Co2(AsO4)Cl (P21/m, #11) / r2SCAN+U / maximum local magnetic moment 2.59 μ_B / μ_0M_s 0.00 T / energy by which FM order is favored over the best competing order -13 meV per magnetic atom
Cs2CoMnO4 (I-4, #82) / r2SCAN / maximum local magnetic moment 3.18 μ_B / μ_0M_s 0.00 T / energy by which FM order is favored over the best competing order -314 meV per magnetic atom
VTcF6 (R-3, #148) / HSE06+D3 / maximum local magnetic moment 2.19 μ_B / μ_0M_s 0.00 T
SrCuF4 (I4/mcm, #140) / PBE / maximum local magnetic moment 0.70 μ_B / μ_0M_s 0.00 T / energy by which FM order is favored over the best competing order -2 meV per magnetic atom
VBr3 (C2/m) / r2SCAN+U (remark: the magnetic order is undecided) / maximum local magnetic moment 1.86 μ_B / μ_0M_s 0.20 T / energy by which FM order is favored over the best competing order 0.0 meV per magnetic atom
RaBa2Mn2O8 (R-3m, #166) / PBEsol / maximum local magnetic moment 1.33 μ_B / μ_0M_s 0.00 T / energy by which FM order is favored over the best competing order -9 meV per magnetic atom
BiCrF8 (C2/c, #15) / r2SCAN+U (remark: the magnetic order is undecided) / maximum local magnetic moment 2.42 μ_B / μ_0M_s 0.19 T / energy by which FM order is favored over the best competing order 0.0 meV per magnetic atom
TiFeH4 (P4/mmm, #123) / PBEsol / maximum local magnetic moment 0.97 μ_B / μ_0M_s 0.00 T / absolute DOS spin polarization at EF 0.0 % / energy by which FM order is favored over the best competing order -31 meV per magnetic atom
MnAlO3(OH) (Pmn21, #31) / r2SCAN+U / maximum local magnetic moment 2.55 μ_B / μ_0M_s 0.00 T / energy by which FM order is favored over the best competing order -15 meV per magnetic atom
K3Na2Mn2I9 (R3, #146) / r2SCAN / maximum local magnetic moment 4.43 μ_B / μ_0M_s 0.15 T / energy by which FM order is favored over the best competing order 0.0 meV per magnetic atom
LiTi2V2O6 (C2, #5) / r2SCAN / maximum local magnetic moment 1.84 μ_B / μ_0M_s 0.00 T / energy by which FM order is favored over the best competing order -194 meV per magnetic atom
Ce2Fe9Al8 (R-3m) / PBE / maximum local magnetic moment 2.25 μ_B / μ_0M_s 0.65 T / absolute DOS spin polarization at EF 60 %